{"compound": "Ba₂TiNbO₆", "space_group": "Fm3̄m", "method": "MACE-MPA-0 (machine-learned potential)", "elastic Debye temperature θ_D [K]": 520.1}
{"compound": "ordered Mg₂Si₀.₅Ge₀.₅", "space_group": "P4/mmm", "method": "WC", "elastic Debye temperature θ_D [K]": 508.5}
{"compound": "TiGe₃As₄O₂", "space_group": "P1", "method": "MACE-MPA-0 (machine-learned potential)", "elastic Debye temperature θ_D [K]": 215.8}
{"compound": "NbMo5", "space_group": "P2/m", "method": "PBE", "elastic Debye temperature θ_D [K]": 436.3}
{"compound": "SnSi₂Ge₃", "space_group": "Imm2", "method": "SevenNet-l3i5 (machine-learned potential)", "elastic Debye temperature θ_D [K]": 294.1}
{"compound": "Mg3Zn2O5", "space_group": "C2/m", "method": "PBE", "elastic Debye temperature θ_D [K]": 667.3}
{"compound": "AlGa₂As₃", "space_group": "Cmc2₁", "method": "PET-MAD-S 1.6+D3(BJ) (machine-learned potential)", "elastic Debye temperature θ_D [K]": 338.9}
{"compound": "ordered In₀.₄Ga₀.₆As", "space_group": "Cm", "method": "MACE-MPA-0+D3(BJ) (machine-learned potential)", "elastic Debye temperature θ_D [K]": 249.2}
{"compound": "CaMgSnPBr3", "space_group": "Pmmm", "method": "MACE-MPA-0 (machine-learned potential)", "elastic Debye temperature θ_D [K]": 231.1}
{"compound": "ordered In₀.₂Ga₀.₄Al₀.₄As", "space_group": "R3m", "method": "PET-OMAD-S (machine-learned potential)", "elastic Debye temperature θ_D [K]": 301.9}
{"compound": "Sc2AlBP4", "space_group": "Cm", "method": "PET-OMat-S (machine-learned potential)", "elastic Debye temperature θ_D [K]": 407.0}
{"compound": "Cd₅ZnP₂BiAs", "space_group": "Amm2", "method": "PET-OMat-S (machine-learned potential)", "elastic Debye temperature θ_D [K]": 167.4}
{"compound": "ordered Hf₀.₅Zr₀.₅TiN", "space_group": "Cmmm", "method": "PBEsol", "elastic Debye temperature θ_D [K]": 517.7}
{"compound": "ordered Na₀.₅Li₀.₅Ta₀.₇₅Nb₀.₂₅O₃", "space_group": "R3", "method": "MACE-MPA-0 (machine-learned potential)", "elastic Debye temperature θ_D [K]": 461.6}
{"compound": "SnGeSi₄", "space_group": "Cm", "method": "PET-OMAD-S (machine-learned potential)", "elastic Debye temperature θ_D [K]": 373.8}
{"compound": "Lu₂SO₂", "space_group": "Ima2", "method": "MACE-MPA-0+D3(BJ) (machine-learned potential)", "elastic Debye temperature θ_D [K]": 337.0}